amorphous InGaZnO$_{4}$ (quenching rate = 3 K/ps) with one O atom replaced by N, O site coordinated by one Ga (1.88 Å), two Zn (2.02, 2.10 Å) and one In (2.29 Å) in the pristine host by DFT-r2SCAN (remark: a learned potential made the glass; not checked against measurements, and a related check on crystals missed; a single hole may be bound too weakly; one site in one model; includes a lasting rearrangement of the glass) => effective U parameter (correlation energy) -0.27 eV
interstitial O$_{2}$ in amorphous In-Zn-O (In:Zn = 5:1), site beside a cavity, triplet O$_{2}$ when q = 0, no metal–O bond at either end by DFT-r2SCAN (remark: a learned potential made the glass; not checked against measurements, and a related check on crystals missed; one site in one model; includes a lasting rearrangement of the glass) => effective U parameter (correlation energy) 0.22 eV
nitrogen incorporated in place of oxygen in an amorphous oxide of In, Ga and Zn in the atomic ratio 2:3:1, on a threefold-coordinated O site with Ga (1.84, 1.87 Å) and In (2.07 Å) neighbors in the pristine host by HISS (remark: a learned potential made the glass; not checked against measurements, and a related check on crystals missed; a single hole may be bound too weakly; one site in one model) => effective U parameter (correlation energy) 0.76 eV
interstitial O$_{2}$ in amorphous In-Ga-O (In:Ga = 1:1), site beside a cavity, triplet O$_{2}$ when q = 0, no metal–O bond at either end by DD-PBE0 (remark: a learned potential made the glass; not checked against measurements, and a related check on crystals missed; one site in one model) => effective U parameter (correlation energy) 0.16 eV
amorphous In$_{2}$O$_{3}$ containing one interstitial O$_{2}$ molecule, site beside a cavity, triplet O$_{2}$ when q = 0, no metal–O bond at either end by HISS (remark: a learned potential made the glass; not checked against measurements, and a related check on crystals missed; one site in one model) => effective U parameter (correlation energy) 0.58 eV
oxygen vacancy near the a-HfO$_{2}$/a-Al$_{2}$O$_{3}$ interface, 5.1 Å deep in the a-Al$_{2}$O$_{3}$ layer measured from interface 2, bonded to 3 Al by DFT-HSE06 (remark: one site in one model; not converged with the cell's size; a lower structure may be missing; this method missed its lab check) => U_eff (q = +1) -0.33 eV
nitrogen incorporated in place of oxygen in an amorphous oxide of In, Ga and Zn in the atomic ratio 3:2:1, at an O site originally bonded to Ga at 1.88 Å, Zn at 2.15 Å, In at 2.17 Å, Ga at 2.25 Å by HSE06 (relaxed in HSE06) (remark: a learned potential made the glass; not checked against measurements, and a related check on crystals missed; one site in one model) => effective U parameter (correlation energy) 0.05 eV
a-Ga-Zn-O (Ga:Zn = 2:1) containing an O_i defect, site with a peroxide configuration at q = 0, one O bonded to two Ga (2.04, 2.21 Å), the other to Zn (1.94 Å) and Ga (2.03 Å) by DFT-r2SCAN (remark: a learned potential made the glass; not checked against measurements, and a related check on crystals missed; a single hole may be bound too weakly; one site in one model) => effective U parameter (correlation energy) -0.17 eV
substitutional N on the O site in amorphous In-Ga-O (In:Ga = 2:1), on a threefold-coordinated O site with Ga (1.86, 1.94 Å) and In (2.26 Å) neighbors in the pristine host by HSE06 (relaxed in HSE06) (remark: a learned potential made the glass; not checked against measurements, and a related check on crystals missed; one site in one model) => effective U parameter (correlation energy) -0.90 eV
oxygen vacancy near the a-Al$_{2}$O$_{3}$/a-SiO$_{2}$ interface, 5.2 Å deep in the a-Al$_{2}$O$_{3}$ layer measured from interface 1, bonded to 4 Al by TASK (remark: one site in one model; includes a wider rearrangement of the stack; not converged with the cell's size; the same calculation in HSE06 missed its lab check) => U_eff (q = 0) 1.26 eV
V_O centre in the near-interface region of the Al$_{2}$O$_{3}$/4H-SiC(0001) system, 0.5 Å into the amorphous Al2O3 from interface 2, the C face, (000-1), of 4H-SiC against Al2O3, at a site bonded to 1 Al + 1 C by DFT-HSE06 (remark: one site in one model; a lower structure may be missing; this method missed its lab check) => U_eff (q = +1) 0.37 eV
nitrogen incorporated in place of oxygen in an amorphous oxide of In, Ga and Zn in the atomic ratio 4:2:3, O site coordinated by one Ga (1.88 Å), two Zn (2.05, 2.06 Å) and one In (2.41 Å) in the pristine host by HISS (remark: a learned potential made the glass; not checked against measurements, and a related check on crystals missed; a single hole may be bound too weakly; one site in one model) => effective U parameter (correlation energy) -0.55 eV
oxygen interstitial (O_i) in a-In-Ga-Zn-O with In:Ga:Zn = 4:1:1, where, in charge state 0, a peroxide bond joins an O lying 2.12 and 2.29 Å from two In atoms to an O lying 2.07 Å from Ga and 2.17 and 2.49 Å from two In atoms by DD-PBE0 (remark: a learned potential made the glass; not checked against measurements, and a related check on crystals missed; a single hole may be bound too weakly; one site in one model; includes a lasting rearrangement of the glass) => effective U parameter (correlation energy) -0.57 eV
an N vacancy near the interface of SiO2 on Si3N4, 3.1 Å into the amorphous Si3N4 from interface 1, at a site bonded to 3 Si by TASK (remark: one site in one model; a nearby site is lower; a lower state of another sort isn't counted; the same calculation in HSE06 missed its lab check) => U_eff (q = -1) 1.69 eV
near-interface O vacancy in Al$_{2}$O$_{3}$/Al$_{0.25}$Ga$_{0.75}$N(0001), N-face (000$\bar{1}$) Al$_{0.25}$Ga$_{0.75}$N/a-Al$_{2}$O$_{3}$ interface 2, site 3.9 Å into the Al$_{2}$O$_{3}$, bonded to 4 Al by DFT-r2SCAN (remark: one site in one model; a lower structure may be missing; the same calculation in HSE06 missed its lab check) => U_eff (q = +1) -1.07 eV
C vacancy near the interface of SiO2 on 4H-SiC(11-20), 0.8 Å into the 4H-SiC from interface 2, at a site bonded to 1 O + 3 Si by DFT-r2SCAN (remark: one site in one model; the defect moves or rebonds away from this site; includes a wider rearrangement of the stack; the same calculation in HSE06 missed its lab check) => U_eff (q = +1) -0.13 eV, U_eff (q = 0) 1.60 eV, U_eff (q = -1) -0.07 eV